Calculated properties

r²SCAN+rVV10 predicts that the removal of one surface atom as GeI3(g) on bare buckled-dimer Ge(100), p(2×2) cell, following iodine adsorption to 7.8 × 10¹⁴ cm⁻² (1.28 nm² cell) (remark: not checked against measurements; a rebuilt layer, which a real surface needn't reach; an upper bound) has a removal energy (at the easiest site found, with any ligands taken from the surface) of 2.06 eV.
RPBE on r²SCAN geometries gives beryllium impurity atoms dissolved in silver (Fm3̄m) (remark: the same calculation in r2SCAN missed its lab check on differences between solutes) an equilibrium activation energy of diffusion by vacancies, from its most stable site of 0.87 eV.
harmonic transition-state theory on optB88-vdW//rev-vdW-DF2 predicts that the reaction Rh(EtCp)(cod)* → Rh(cyclo[C(CHCH3)CHCHCHCH])(cod)* + H* on Rh(111) precovered with 5.7 CO per nm² (1.57 nm² cell, cod: 1,5-cyclooctadiene) (remark: the same calculation in rev-vdW-DF2 missed its lab check on clean surfaces' barriers; any barrier to entering the layer is left out; may be too fast, as any rise to the separated fragments isn't counted) has a log10 of the reaction probability per collision from the gas (300 °C, if the layer doesn't block it) of 0.0.
DD-RSH-CAM gives Ba incorporated on the Mg sublattice (BaMg) in MgZn₇Se₈ (F4̄3m) (an ordered alloy) a transition level above valence band (+1/0) of 0.53 eV and a transition level below conduction band (+1/0) of 2.67 eV.
r²SCAN molecular dynamics gives one impact of a neutral 25 eV Ar atom on α-quartz SiO₂(0001) bearing 9.7 nm⁻² geminal silanols, OH-to-Cl exchanged at 6.3 nm⁻² (incident along the normal, on a line that passes 1.52 Å from Cl 0.7 Å above the top and 1.33 Å from O 2.2 Å below the top, slab at 0 K, depths below the host's highest atom, negative above it) (remark: one trajectory, not a mean) a kinetic energy of the projectile (at 478.9 fs) of 1.72 eV.
PBEsol on HSE06 geometries gives Co incorporated on the Ge sublattice (CoGe) in argutite (germanium dioxide) (charge -2, spin 3/2, about D2h symmetry, nucleus: Ge with 6 O at 1.81 to 1.93 Å, 3.43 Å from the atom with the most spin, mean of 4 alike) (remark: the isotropic part lacks core polarization) an isotropic ⁷³Ge hyperfine coupling a of -2.75 MHz and an axial ⁷³Ge hyperfine coupling b (A∥ = a + 2b) of -0.08 MHz.
r²SCAN+rVV10 predicts that the band of the symmetric W-Cl stretch of Cl bonded to Ir and W (one mode per cell) at the reacting site after the step WCl5 → WCl4* + Cl* on bare Ir(111) (1.0 nm² cell) (remark: such values missed their lab check in r2SCAN+rVV10; the product may have lower forms) has a harmonic wavenumber of 303 cm-1.
HSE predicts that N incorporated on the O sublattice complexed with Na incorporated on the Mg sublattice (NO–NaMg) in magnesium oxide (charge 0, spin 1, about C2v symmetry) (remark: such values missed their lab check; not corrected for spin contamination; values under 150 MHz may be the supercell's) has a zero-field splitting D (spin-spin part only) of 40533 MHz and a size of the zero-field splitting E (spin-spin part only) of 50 MHz.